{"formula": "Ti(CH3)Cl2* → TiCl2* + CH3* on Si-terminated C54-TiSi2(111)", "xc": "harmonic transition-state theory on rev-vdW-DF2", "remark": "this method missed its lab check on barriers; a pose that displaces a surface atom is lower", "log10 of the forward rate constant in s⁻¹ at 200 °C": 12.8, "log10 of the forward rate constant in s⁻¹ at 300 °C": 12.9, "log10 of the forward rate constant in s⁻¹ at 400 °C": 13.0}
{"formula": "an isolated pair of neutral Na and Bi atoms", "case": "lowest electronic state found, relative to the separate atoms", "xc": "scalar-relativistic CCSD(T)", "remark": "not checked against measurements; lacks spin-orbit coupling, which matters here", "two-body interaction energy at 1.5 Å separation [eV]": 16.66, "two-body interaction energy at 1.6 Å separation [eV]": 11.82, "two-body interaction energy at 1.8 Å separation [eV]": 5.996, "two-body interaction energy at 2 Å separation [eV]": 2.855, "two-body interaction energy at 2.2 Å separation [eV]": 0.877, "two-body interaction energy at 2.4 Å separation [eV]": -0.206}
{"formula": "gaseous TiF3(NH2)⁻", "case": "doublet, anion of: amidotrifluorotitanium", "xc": "ωB97X-D3(BJ)", "Hirshfeld charge on Ti [e]": 0.42, "least positive Hirshfeld charge at a single F center [e]": -0.38, "most positive fluorine Hirshfeld atomic charge [e]": -0.37, "stockholder (Hirshfeld) charge on the amido ligand [e]": -0.31, "Ti Hirshfeld spin population": 0.90, "minimum stockholder (Hirshfeld) spin population at an individual F atom": 0.01}
{"formula": "bcc Mo Σ9(114)[1-10] symmetric tilt grain boundary containing interstitial C", "case": "0.21 nm² of GB area per C atom, stretched perpendicular to the GB plane at 0 K, in-plane lattice parameters fixed, bicrystal of 36 sites, 4.5 Å minimum width, GBs 14 Å apart, strain measured from the undoped bicrystal length, tension taken as positive", "xc": "GGA-PBEsol", "normal stress under 0% tensile strain [GPa]": -4.6, "normal stress under 3% tensile strain [GPa]": 8.0, "normal stress under 6% tensile strain [GPa]": 18.1, "normal stress under 9% tensile strain [GPa]": 25.9, "normal stress under 12% tensile strain [GPa]": 31.8, "normal stress under 15% tensile strain [GPa]": 35.9}
{"formula": "Li–Mg pair (neutral atoms, isolated)", "case": "most stable electronic state found within the spin-unrestricted approach", "xc": "scalar-relativistic r²SCAN", "⟨S²⟩ at 1.2 Å": 0.81, "⟨S²⟩ at 1.3 Å": 0.81, "⟨S²⟩ at 1.4 Å": 0.81, "⟨S²⟩ at 1.5 Å": 0.80, "⟨S²⟩ at 1.6 Å": 0.80, "⟨S²⟩ at 1.8 Å": 0.79}
{"formula": "the gas-phase dissociative ionization e⁻ + SH(OMe) → S(OMe) + H⁺ + 2 e⁻", "xc": "r²SCAN-D4//ωB97X-D3(BJ)", "remark": "not checked against measurements", "minimum energy thermochemically required for the reaction at 0 K [eV]": 16.74}
{"formula": "the reaction SiN(C(CH3)(NCH3))(CH3)* → Me-amd* + Si* on Cu(111)", "case": "Me-amd: N,N'-dimethylacetamidinate", "xc": "rev-vdW-DF2", "N–Si distance in the transition state, breaking bond [Å]": 2.79, "magnitude of the TS imaginary frequency with the slab atoms held fixed [cm⁻¹]": 78, "transition-state net Bader charge of the adsorbate [e]": -0.11, "ZPVE correction to the forward barrier height [eV]": -0.05}
{"formula": "the gas-phase dissociative ionization e⁻ + SiOFBr → SiOF⁺ + Br + 2 e⁻", "xc": "CCSD(T)//ωB97X-D3(BJ)", "remark": "not checked against measurements", "minimum energy thermochemically required for the reaction at 0 K [eV]": 13.67}
{"formula": "gaseous SbCl3(OMe2)", "xc": "PBE0-D3(BJ)", "dipole moment [D]": 4.90, "ε_HOMO [eV]": -8.04, "calculated HOMO–LUMO gap [eV]": 6.37, "zero point energy [kJ/mol]": 222.9, "absolute entropy at 298 K (standard state) [J/(mol K)]": 464, "harmonic wavenumber of the strongest infrared band [cm⁻¹]": 340}
{"formula": "solid Si3NH9 (SMILES [SiH3]N([SiH3])[SiH3])", "case": "molecular crystal, space group P-1, 2 formula units per primitive cell", "xc": "rev-vdW-DF2", "ρ [g/cm³]": 1.154, "lowest optical phonon frequency at Γ [cm⁻¹]": 40}
{"formula": "F segregant at the Ti-terminated Ir(111)/TiN(111) coincidence interface", "case": "areal solute density 1/1.02 nm⁻², commensurate 16:13 surface cells, θ = 13.9°, ε(TiN) = 0.8%, 0.8%", "xc": "r²SCAN", "remark": "not checked against measurements; an idealized interface, with no sites tried inside the TiN; the conductor would break within itself first", "ΔE_seg^s, bulk Ir substitutional site → TiN fracture surface (negative if segregation is favored) [eV]": -7.32}
{"formula": "periclase (MgO)", "case": "Mn substitutional on Mg, neutral defect with 5 unpaired electrons", "xc": "PBEsol (partly with r²SCAN force constants) + T-matrix", "remark": "not checked against measurements; leaves out scattering by the defect's spin or reorientation", "resonance frequency for phonon scattering [THz]": 5.3}